r²SCAN gives one impact of a neutral 25 eV Ar atom on bare monoclinic HfO₂(1̄11) slab (incident along the normal, on a line that passes 0.80 Å from O 1.2 Å below the top and 1.59 Å from Hf 1.2 Å below the top, slab at 0 K) (remark: not checked against measurements; one trajectory, not a mean) a residual energy change ΔE (relaxed slab and departed species at rest minus unperturbed slab and free projectile) of 1.04 eV.

r²SCAN gives one impact of a neutral 75 eV Ar atom on free monolayer of h-BN (incident along the normal, aimed at a point 0.1 Å from the highest B atom, on a line that passes 0.10 Å from B at the top and 1.38 Å from N at the top, slab at 0 K) (remark: not checked against measurements; one trajectory, not a mean) a residual energy change ΔE (relaxed slab and departed species at rest minus unperturbed slab and free projectile) of 16.28 eV.